Computed values

- hexagonal SiC (silicon carbide) (P63mc), S_C at the C core of the vacancy-type Frank partial dislocation, 4H polytype, b = 1/4[0001], ξ along ⟨11-20⟩, faulted (0001) plane, lowest-energy core among those searched, 12.3 Å line length per defect: HSE06 on r2SCAN geometries (remark: the same calculation in r2SCAN missed its lab check in Si) dislocation binding energy with the Fermi level at the middle of the band gap, positive if attractive, defect charge +2 in the bulk and +1 at the dislocation core 1.63 eV, binding energy to the dislocation in charge state +2 (positive = attractive) 1.25 eV, binding energy to the dislocation in charge state +1 (positive = attractive) 2.65 eV, binding energy to the dislocation in charge state 0 (positive = attractive) 3.42 eV